Formula, Symmetry, System, Method, Tensile surface stress averaged over directions [N/m]
Al3Co4Si, "P4/mmm, no. 123", "(110)-oriented surface, Al3Co4Si-terminated, with Al3Co4Si beneath", r2SCAN meta-GGA, 3.5
iodine oxide trifluoride (IOF3), "P2_12_12_1, no. 19", "(011)-oriented surface, F-terminated, with F and F beneath", r2SCAN+rVV10, 0.0
Pu(IO3)4, P42/n, "(110) surface, ending in O over I2O2", r2SCAN+rVV10, 0.1
tetragonal AsFeMn, -, "(110)-oriented surface, terminated by a half layer of Fe, with MnAs beneath", r2SCAN meta-GGA, 1.1
As2Ba2O2Zn3, "I4/mmm, no. 139", "(101)-oriented surface, terminated by a half layer of ZnO, with As beneath", r2SCAN meta-GGA, 0.9
Ge3SbSe6, P21/m, "(10-1) surface, ending in Se over Ge", r2SCAN+rVV10, 0.7
La2MoN4, "P2_1/c, no. 14", "(001)-oriented surface, LaN-terminated, with N beneath", r2SCAN meta-GGA, 0.5
GdOSn, "P4/nmm, no. 129", "(100)-oriented surface, terminated by a half layer of GdOSn, with GdOSn beneath", r2SCAN meta-GGA, -0.3
Nb5GaSb2, I4/mcm, "(100) surface, ending in Nb over Sb", r2SCAN meta-GGA, 2.2
IrOSc3, "Cmcm, no. 63", "(130)-oriented surface, Ir-terminated, with Sc beneath", r2SCAN meta-GGA, 2.0
PSTh, "P4/nmm, no. 129", "(101)-oriented surface, S-terminated, with P beneath", r2SCAN meta-GGA, 1.2
Ba(PF6)F, P-1, "(010) surface, ending in half a plane of F over F", r2SCAN meta-GGA, 0.2
gadolinium(III) hydride (GdH3), "P6_3/mmc, no. 194", "(10-10)-oriented surface, terminated by a half layer of H, with GdH2 beneath", r2SCAN meta-GGA, 1.3
sodium aluminium hydride (NaAlH4), "I4_1/a, no. 88", "(001)-oriented surface, terminated by 2 H, with NaAl beneath", r2SCAN meta-GGA, 0.4
Mg8Ga, I4/mmm, "(110) surface, ending in 3 Mg over Mg2Ga", r2SCAN meta-GGA, 0.6
Au7Rb3, "Cmmm, no. 65", "(001)-oriented surface, terminated by a half layer of Rb2Au, with 2 Au beneath", r2SCAN meta-GGA, 0.6